Calculated properties

We ran Boltzmann equation in r2SCAN on Al<sub>2</sub>Ba<sub>3</sub>Bi<sub>4</sub> in C2/c, monoclinic (temperature: 300) and found that its isotropic average of the lattice thermal conductivity tensor at 300 K (Boltzmann transport, r2SCAN meta-GGA) is 0.64 W/m-K, its lowest principal lattice thermal conductivity at 300 K from the phonon Boltzmann equation with r2SCAN force constants is 0.50 W/m-K, its κ<sub>L</sub> anisotropy (max/min) at 300 K from the r²SCAN phonon BTE is 1.66, its average frequency-normalised phonon linewidth at 300 K (Boltzmann transport, r2SCAN) is 2.61 % and its wave-like tunneling fraction of the lattice thermal conductivity at 300 K from the Boltzmann transport equation with r2SCAN is 19.51 %. When Al<sub>4</sub>P<sub>4</sub>SZn in P3m1, trigonal (temperature: 300, grain: 20) is calculated with Boltzmann equation in r2SCAN, the isotropic average of the lattice thermal conductivity tensor at 300 K (Boltzmann transport, r2SCAN meta-GGA) is 27.25 W/m-K, the lowest principal lattice thermal conductivity at 300 K from the phonon Boltzmann equation with r2SCAN force constants is 15.44 W/m-K, the κ<sub>L</sub> anisotropy (max/min) at 300 K from the r²SCAN phonon BTE is 2.15, the average frequency-normalised phonon linewidth at 300 K (Boltzmann transport, r2SCAN) is 0.69 %, the wave-like tunneling fraction of the lattice thermal conductivity at 300 K from the Boltzmann transport equation with r2SCAN is 0.85 % and the r2SCAN orientationally averaged lattice thermal conductivity κ<sub>lat</sub> for 20 nm grains at 300 K is 6.3 W/m-K.